{"formula": "Sn2CdBeAs4", "sg": "I-42m", "xc": "r2SCAN+rVV10", "DOS effective mass md* of the conduction band [m0]": 0.24, "Nc at 300 K [per cm³]": 2.9e+18, "spacing of the two lowest CBs [eV]": 1.07, "hole effective mass mh* [m0]": 0.39, "density-of-states mass md* for holes [m0]": 0.80, "effective valence band density of states (300 K) [per cm³]": 1.8e+19}
{"formula": "SnMnK2Br6", "sg": "R-3", "xc": "r2SCAN+U+rVV10", "DOS effective mass md* of the conduction band [m0]": 1.5, "Nc at 300 K [per cm³]": 4.4e+19, "energy of the next same-spin conduction band above the lowest conduction band [eV]": 0.23, "hole effective mass mh* [m0]": 1.7, "density-of-states mass md* for holes [m0]": 2.4, "effective valence band density of states (300 K) [per cm³]": 9.2e+19}
{"formula": "Ca2SiB2O7", "sg": "P-421m", "xc": "DFT (r2SCAN)", "DOS effective mass md* of the conduction band [m0]": 0.61, "Nc at 300 K [per cm³]": 1.2e+19, "spacing of the two lowest CBs [eV]": 0.48, "hole effective mass mh* [m0]": 7.4, "density-of-states mass md* for holes [m0]": 16, "effective valence band density of states (300 K) [per cm³]": 1.6e+21}
{"formula": "yttrium chromate(VI) (Y2Cr3O12)", "sg": "Fddd", "xc": "DFT (r2SCAN)", "DOS effective mass md* of the conduction band [m0]": 1.3, "Nc at 300 K [per cm³]": 3.8e+19, "spacing of the two lowest CBs [eV]": 0.01, "hole effective mass mh* [m0]": 7.8, "density-of-states mass md* for holes [m0]": 7.3, "effective valence band density of states (300 K) [per cm³]": 4.9e+20}
{"formula": "Ca3BCNCl2", "sg": "Pnma", "xc": "DFT (r2SCAN)", "DOS effective mass md* of the conduction band [m0]": 0.74, "Nc at 300 K [per cm³]": 1.6e+19, "spacing of the two lowest CBs [eV]": 0.30, "hole effective mass mh* [m0]": 2.3, "density-of-states mass md* for holes [m0]": 2.8, "effective valence band density of states (300 K) [per cm³]": 1.2e+20}
{"formula": "C14H13Cl2NO4", "sg": "P-1", "xc": "r2SCAN+rVV10", "DOS effective mass md* of the conduction band [m0]": 8.2, "Nc at 300 K [per cm³]": 5.9e+20, "spacing of the two lowest CBs [eV]": 0.00, "hole effective mass mh* [m0]": 19, "density-of-states mass md* for holes [m0]": 12, "effective valence band density of states (300 K) [per cm³]": 1.1e+21}
{"formula": "Sn2MnBa3O9", "sg": "P-3m1", "xc": "r2SCAN+U", "DOS effective mass md* of the conduction band [m0]": 0.61, "Nc at 300 K [per cm³]": 1.2e+19, "energy of the next same-spin conduction band above the lowest conduction band [eV]": 0.52, "hole effective mass mh* [m0]": 2.2, "density-of-states mass md* for holes [m0]": 6.2, "effective valence band density of states (300 K) [per cm³]": 3.9e+20}
{"formula": "Cs2MgVCl6", "sg": "P-3m1", "xc": "r2SCAN+U+rVV10", "DOS effective mass md* of the conduction band [m0]": 12, "Nc at 300 K [per cm³]": 1e+21, "energy of the next same-spin conduction band above the lowest conduction band [eV]": 0.00, "hole effective mass mh* [m0]": 39, "density-of-states mass md* for holes [m0]": 21, "effective valence band density of states (300 K) [per cm³]": 2.5e+21}
{"formula": "Zn2Ba2CsF9", "sg": "R3m", "xc": "DFT (r2SCAN)", "DOS effective mass md* of the conduction band [m0]": 0.50, "Nc at 300 K [per cm³]": 8.9e+18, "spacing of the two lowest CBs [eV]": 1.49, "hole effective mass mh* [m0]": 8.4, "density-of-states mass md* for holes [m0]": 29, "effective valence band density of states (300 K) [per cm³]": 3.9e+21}
{"formula": "C18H12O14Yb2", "sg": "P-1", "xc": "r2SCAN+rVV10", "DOS effective mass md* of the conduction band [m0]": 29, "Nc at 300 K [per cm³]": 3.8e+21, "energy of the next same-spin conduction band above the lowest conduction band [eV]": 2.53, "hole effective mass mh* [m0]": 26, "density-of-states mass md* for holes [m0]": 15, "effective valence band density of states (300 K) [per cm³]": 1.4e+21}
{"formula": "Ge(N2H6)F6·H2O", "sg": "Pnma", "xc": "r2SCAN+rVV10", "DOS effective mass md* of the conduction band [m0]": 0.78, "Nc at 300 K [per cm³]": 1.7e+19, "spacing of the two lowest CBs [eV]": 1.09, "hole effective mass mh* [m0]": 5.5, "density-of-states mass md* for holes [m0]": 10, "effective valence band density of states (300 K) [per cm³]": 8.1e+20}
{"formula": "KCsSiSe2S", "sg": "C2/m", "xc": "r2SCAN+rVV10", "DOS effective mass md* of the conduction band [m0]": 1.3, "Nc at 300 K [per cm³]": 3.9e+19, "spacing of the two lowest CBs [eV]": 0.67, "hole effective mass mh* [m0]": 3.7, "density-of-states mass md* for holes [m0]": 5.7, "effective valence band density of states (300 K) [per cm³]": 3.4e+20}
{"formula": "Ca2AgSbS4", "sg": "Fmm2", "xc": "DFT (r2SCAN)", "DOS effective mass md* of the conduction band [m0]": 0.91, "Nc at 300 K [per cm³]": 2.2e+19, "spacing of the two lowest CBs [eV]": 0.05, "hole effective mass mh* [m0]": 0.24, "density-of-states mass md* for holes [m0]": 0.25, "effective valence band density of states (300 K) [per cm³]": 3.1e+18}
{"formula": "InPbBr2Cl", "sg": "Cmcm", "xc": "r2SCAN+rVV10", "DOS effective mass md* of the conduction band [m0]": 0.85, "Nc at 300 K [per cm³]": 2e+19, "spacing of the two lowest CBs [eV]": 0.02, "hole effective mass mh* [m0]": 1.1, "density-of-states mass md* for holes [m0]": 1.8, "effective valence band density of states (300 K) [per cm³]": 6.3e+19}
{"formula": "CuLiNa2F6", "sg": "P2_1/c", "xc": "DFT (r2SCAN)", "DOS effective mass md* of the conduction band [m0]": 23, "Nc at 300 K [per cm³]": 2.8e+21, "energy of the next same-spin conduction band above the lowest conduction band [eV]": 0.00, "hole effective mass mh* [m0]": 15, "density-of-states mass md* for holes [m0]": 16, "effective valence band density of states (300 K) [per cm³]": 1.6e+21}
{"formula": "Rb2BiCl5O20", "sg": "P-1", "xc": "DFT (r2SCAN)", "DOS effective mass md* of the conduction band [m0]": 13, "Nc at 300 K [per cm³]": 1.2e+21, "spacing of the two lowest CBs [eV]": 0.00, "density-of-states mass md* for holes [m0]": 23, "effective valence band density of states (300 K) [per cm³]": 2.8e+21, "energy separation between the two highest valence bands [eV]": 0.03}
{"formula": "C12H24CdN10O10", "sg": "P-1", "xc": "r2SCAN+rVV10", "DOS effective mass md* of the conduction band [m0]": 11, "Nc at 300 K [per cm³]": 9.2e+20, "spacing of the two lowest CBs [eV]": 0.26, "hole effective mass mh* [m0]": 17, "density-of-states mass md* for holes [m0]": 11, "effective valence band density of states (300 K) [per cm³]": 9e+20}
{"formula": "CaBa2P2", "sg": "P2_1/c", "xc": "r2SCAN+rVV10", "DOS effective mass md* of the conduction band [m0]": 2.0, "Nc at 300 K [per cm³]": 7.2e+19, "spacing of the two lowest CBs [eV]": 0.14, "hole effective mass mh* [m0]": 3.4, "density-of-states mass md* for holes [m0]": 4.4, "effective valence band density of states (300 K) [per cm³]": 2.3e+20}
{"formula": "Cr3Ti4(PO4)6", "sg": "P-1", "xc": "r2SCAN+U", "DOS effective mass md* of the conduction band [m0]": 15, "Nc at 300 K [per cm³]": 1.5e+21, "energy of the next same-spin conduction band above the lowest conduction band [eV]": 0.25, "density-of-states mass md* for holes [m0]": 18, "effective valence band density of states (300 K) [per cm³]": 1.9e+21, "valence-band separation Ev1 − Ev2 within the VBM spin channel [eV]": 0.08}
{"formula": "C7H2N4O4", "sg": "P2_1/c", "xc": "r2SCAN+rVV10", "DOS effective mass md* of the conduction band [m0]": 3.2, "Nc at 300 K [per cm³]": 1.4e+20, "spacing of the two lowest CBs [eV]": 0.08, "hole effective mass mh* [m0]": 4.2, "density-of-states mass md* for holes [m0]": 6.7, "effective valence band density of states (300 K) [per cm³]": 4.4e+20}
{"formula": "Y2Cs3Br9", "sg": "R-3c", "xc": "r2SCAN+rVV10", "DOS effective mass md* of the conduction band [m0]": 4.9, "Nc at 300 K [per cm³]": 2.7e+20, "spacing of the two lowest CBs [eV]": 0.00, "hole effective mass mh* [m0]": 1.9, "density-of-states mass md* for holes [m0]": 1.7, "effective valence band density of states (300 K) [per cm³]": 5.4e+19}
{"formula": "marcasite-type osmium diphosphide", "xc": "DFT (r2SCAN)", "DOS effective mass md* of the conduction band [m0]": 1.3, "Nc at 300 K [per cm³]": 3.6e+19, "spacing of the two lowest CBs [eV]": 0.34, "hole effective mass mh* [m0]": 0.92, "density-of-states mass md* for holes [m0]": 2.5, "effective valence band density of states (300 K) [per cm³]": 1e+20}
{"formula": "IrNiCa2O6", "sg": "P2_1/c", "xc": "r2SCAN+U", "DOS effective mass md* of the conduction band [m0]": 8.5, "Nc at 300 K [per cm³]": 6.3e+20, "energy of the next same-spin conduction band above the lowest conduction band [eV]": 0.02, "hole effective mass mh* [m0]": 3.5, "density-of-states mass md* for holes [m0]": 3.5, "effective valence band density of states (300 K) [per cm³]": 1.6e+20}
{"formula": "FrH2", "sg": "C2/m", "xc": "r2SCAN+rVV10", "DOS effective mass md* of the conduction band [m0]": 2.2, "Nc at 300 K [per cm³]": 8e+19, "spacing of the two lowest CBs [eV]": 1.19, "hole effective mass mh* [m0]": 1.2, "density-of-states mass md* for holes [m0]": 2.3, "effective valence band density of states (300 K) [per cm³]": 8.5e+19}
{"formula": "RhRb3O3", "sg": "Cmcm", "xc": "DFT (r2SCAN)", "DOS effective mass md* of the conduction band [m0]": 11, "Nc at 300 K [per cm³]": 8.7e+20, "spacing of the two lowest CBs [eV]": 0.00, "hole effective mass mh* [m0]": 7.2, "density-of-states mass md* for holes [m0]": 8.2, "effective valence band density of states (300 K) [per cm³]": 5.9e+20}
{"formula": "La3CI5", "sg": "P-1", "xc": "r2SCAN+rVV10", "DOS effective mass md* of the conduction band [m0]": 2.3, "Nc at 300 K [per cm³]": 8.9e+19, "spacing of the two lowest CBs [eV]": 0.49, "hole effective mass mh* [m0]": 1.3, "density-of-states mass md* for holes [m0]": 1.8, "effective valence band density of states (300 K) [per cm³]": 5.8e+19}
{"formula": "NH4OCN", "sg": "P4/nmm", "xc": "r2SCAN+rVV10", "DOS effective mass md* of the conduction band [m0]": 0.60, "Nc at 300 K [per cm³]": 1.2e+19, "spacing of the two lowest CBs [eV]": 2.30, "hole effective mass mh* [m0]": 5.4, "density-of-states mass md* for holes [m0]": 7.9, "effective valence band density of states (300 K) [per cm³]": 5.6e+20}
{"formula": "C14H19NO2", "sg": "P21", "xc": "r2SCAN+rVV10", "DOS effective mass md* of the conduction band [m0]": 6.5, "Nc at 300 K [per cm³]": 4.1e+20, "spacing of the two lowest CBs [eV]": 0.00, "hole effective mass mh* [m0]": 3.9, "density-of-states mass md* for holes [m0]": 5.6, "effective valence band density of states (300 K) [per cm³]": 3.3e+20}
{"formula": "Fr2KYF6", "sg": "Fm-3m", "xc": "DFT (r2SCAN)", "DOS effective mass md* of the conduction band [m0]": 0.42, "Nc at 300 K [per cm³]": 6.9e+18, "spacing of the two lowest CBs [eV]": 1.63, "hole effective mass mh* [m0]": 20, "density-of-states mass md* for holes [m0]": 48, "effective valence band density of states (300 K) [per cm³]": 8.3e+21}
{"formula": "C16H23NO8", "sg": "P1", "xc": "r2SCAN+rVV10", "DOS effective mass md* of the conduction band [m0]": 13, "Nc at 300 K [per cm³]": 1.2e+21, "spacing of the two lowest CBs [eV]": 2.63, "density-of-states mass md* for holes [m0]": 21, "effective valence band density of states (300 K) [per cm³]": 2.3e+21, "energy separation between the two highest valence bands [eV]": 0.15}
{"formula": "C6H4AgNO2", "sg": "P2_1/c", "xc": "r2SCAN+rVV10", "DOS effective mass md* of the conduction band [m0]": 3.9, "Nc at 300 K [per cm³]": 1.9e+20, "spacing of the two lowest CBs [eV]": 0.00, "hole effective mass mh* [m0]": 25, "density-of-states mass md* for holes [m0]": 11, "effective valence band density of states (300 K) [per cm³]": 8.9e+20}
{"formula": "TlBeCrS3", "sg": "Cmcm", "xc": "DFT (r2SCAN)", "DOS effective mass md* of the conduction band [m0]": 3.9, "Nc at 300 K [per cm³]": 1.9e+20, "energy of the next same-spin conduction band above the lowest conduction band [eV]": 0.00, "hole effective mass mh* [m0]": 0.62, "density-of-states mass md* for holes [m0]": 0.70, "effective valence band density of states (300 K) [per cm³]": 1.5e+19}